First-principles data

| Compound | Symmetry | Case | Theory | Workfunction [eV] |
|---|---|---|---|---|
| Mg-La-Al compound MgLa2Al | No. 225 | (110) face, film 8.1 angstroms in thickness | r2SCAN | 3.31 |
| Ti-Pd compound TiPd | No. 11 | (010) face, film 9.0 angstroms in thickness | r2SCAN | 4.18 |
| Rh-Co compound RhCo3 | No. 123 | (110) face, film 3.6 angstroms in thickness | r2SCAN | 4.61 |
| CrRu2 | C2/m | (100) surface, 18.5 Å film | r2SCAN | 4.40 |
| Sc-Pd-Al compound Sc4Pd2Al | No. 166 | (0001) face, film 14.7 angstroms in thickness | HSE06 | 2.75 |
| Y-Sc-Au-Ag compound YScAuAg | No. 216 | (110) face, film 9.8 angstroms in thickness | PBEsol | 3.43 |
| Ba-Ag-Sn compound BaAg3Sn | No. 107 | (100) face, film 7.4 angstroms in thickness | mTASK | 2.98 |
| Mg-Ga-Sn compound Mg4GaSn | No. 123 | (101) face, film 7.6 angstroms in thickness | r2SCAN | 3.84 |